Mo(NH2)Cp2 adsorbed on Mo/N-terminated β-Mo2N(001) by rev-vdW-DF2 -> shortest bond from adsorbate Mo to surface N 2.14 Å, shortest bond from adsorbate Mo to surface Mo 2.63 Å, shortest bond from adsorbate C to surface Mo 2.25 Å, shortest bond from adsorbate H to surface Mo 2.05 Å, shortest bond from adsorbate N to surface Mo 2.14 Å, longest Mo-C bond length within the adsorbate 2.43 Å